Calculated properties

At the MS-PBEl level, the point defect Sc$_\text{Al}$ (site 1 of 2) in D022 Al$_{3}$V in I4/mmm, no. 139 (1 in 27) (remark: doubtful: the average over energy may be far from the value at the Fermi level itself, and can even change the other way) shows a density of states within about 0.4 eV of the Fermi energy of 0.308 states/eV per atom.

At the r2SCAN+D3(BJ)-ATM+SOC level, the neutral point defect Mo$_\text{Hf}$ in Mo$_{4}$HfSc in F$\bar{4}$3m, no. 216 (24-atom cell) shows a density of states within about 0.4 eV of the Fermi energy of 0.654 states/eV per atom.

According to DFT-PBEsol, Sc3Ru2Ir in P-3m1 has a density of states within about 0.4 eV of the Fermi energy of 0.648 states/eV per atom, a Voigt–Reuss–Hill shear modulus of 72.27 GPa, a VRH-averaged elastic modulus E of 189.4 GPa, an elastic stiffness coefficient c$_{11}$ of 258.1 GPa, an elastic stiffness coefficient c$_{12}$ of 116.8 GPa and an elastic stiffness coefficient c$_{13}$ of 124.5 GPa.

At the MVS level, Ga2AlN2As in P3m1 shows a density of states within about 0.4 eV of the Fermi energy of 0.085 states/eV per atom.

At the DFT-PBEsol level, the point defect C$_\text{P}$ (site 2 of 2) in La$_{6}$As$_{2}$P$_{3}$S in P$\bar{1}$, no. 2 (1 in 9) shows a density of states within about 0.4 eV of the Fermi energy of 0.210 states/eV per atom.

At the DFT (LDA) level, Au6InSn3 in Cmc21 shows a density of states within about 0.4 eV of the Fermi energy of 0.365 states/eV per atom.

At the DFT-PBEsol level, Mn$_{4}$TiSc in F$\bar{4}$3m, no. 216 shows a density of states within about 0.4 eV of the Fermi energy of 1.219 states/eV per atom, a spin polarization near the Fermi level of 18.10 % and a maximum site-projected spin moment of 0.425 μ_B.

At the DFT-HSE06 level, NbMo$_{2}$VSe$_{8}$ in P$\bar{6}$m2, no. 187 shows a density of states within about 0.4 eV of the Fermi energy of 0.230 states/eV per atom, a spin polarization near the Fermi level of 11.55 % and a maximum site-projected spin moment of 1.362 μ_B.

At the r2SCAN+SOC level, the neutral point defect V$_\text{N}$ (next to 6 Nb) in WNb$_{5}$C$_{2}$N$_{4}$ in Imm2, no. 44 (24-atom cell) shows a density of states within about 0.4 eV of the Fermi energy of 0.274 states/eV per atom.

According to DFT-HSE06, the neutral point defect V$_\text{Cu}$ in Cu$_{2}$PdY$_{3}$ in P4/mmm, no. 123 (24-atom cell) has a density of states within about 0.4 eV of the Fermi energy of 0.626 states/eV per atom.

At the DFT-r2SCAN level, the neutral point defect V$_\text{Ti}$ in Al$_{4}$Pt$_{2}$TaTi in Pmm2, no. 25 (32-atom cell) shows a density of states within about 0.4 eV of the Fermi energy of 0.561 states/eV per atom.

According to r2SCAN+D3(BJ), Zr$_{2}$Ti$_{4}$C$_{5}$ in C2/m, no. 12 has a density of states within about 0.4 eV of the Fermi energy of 0.458 states/eV per atom.